Calculated properties

Q: What does r2SCAN meta-GGA give for the (001) surface of Ti3Cr2N5 (Immm) (7.3 Å film)?
A: The density of electronic states g(E) within roughly 0.2 eV on either side of the Fermi level is 0.332 states/eV per atom, the DOS spin polarization near E_F is -41.76 % and the highest spin magnetic moment among all atomic sites is 2.575 μB.

Q: What does MACE-MPA-0 (machine-learned potential) give for Mn substituting for V in Ti4VN4 (I4/m) (1 in 4)?
A: The substitutional energy is 1.1 eV.